First-principles data

formula, space group, system, method, result
HfTi2VO8, Pm, "neutral Ti vacancy (site 1 of 2), 24-atom cell", r2SCAN+D3(BJ), net spin magnetisation per cell 2 Bohr magnetons; highest spin moment of any atom 0.644 Bohr magnetons
Cu2Bi2Al2S3Cl8, P63/m, "sheet, 1 layer", PBE+D3(BJ), conduction-band effective mass 0.58 m0